Calculations on a nanosheet of Bi2 Sb4 Se1 Te8 (space group C2/m) (thickness 1 layer) with HSE06+D3(BJ) yield an ionization potential of 5.29 eV.
Calculations on zircon-type HoPO$_4$(1 1 0) surface (4.9-Å-thick slab) with r2SCAN+SOC yield an ionization potential of 7.71 eV.